Computed values

With DFT (r2SCAN), we obtain for a Zn atom (bonded to 4 O; 3.92 Å from the defect) at an O vacancy (charge 0; the missing O was bonded to 2 In and 1 Zn; nearest metals In at 1.8 Å, In at 1.8 Å, Zn at 2.9 Å, Zn at 3.4 Å and Ga at 3.6 Å) in InGaZnO4 (amorphous) (remark: not checked against measurements; a learned potential made the glass; with the core hole its sign may differ) an initial-state Zn 1s binding-energy shift (relative to its element's mean in the defect-free film) of -0.09 eV and an initial-state Zn 1s binding-energy shift (relative to the same atom without the defect) of -0.11 eV.